DFT results

## Ca3PdGa3Sn2 in P-62m
r2SCAN results
unscreened plasma frequency: 3.71 eV
Fermi-surface rms average of v$_{F}$: 6.37 ×10⁵ m/s
product of electrical resistivity ρ and carrier mean free path λ: 24.1 ×10⁻¹⁶ Ω m²
plasma frequency along the direction where it is lowest: 3.33 eV
largest principal plasma frequency: 3.89 eV
resistivity × MFP along the best axis: 23.5 ×10⁻¹⁶ Ω m²